Computed values

compound	symmetry	system	theory	result
LiCrBr4 (lithium chromium bromide)	P2/m, No. 10	2D slab, 2 layers	TASK	ionization energy 6.81 eV
In2Ag2GeO6	C2/m, No. 12	F incorporated on the O sublattice (FO) (4-fold site), 1 in 18	PBEsol	ΔE_sub -0.41 eV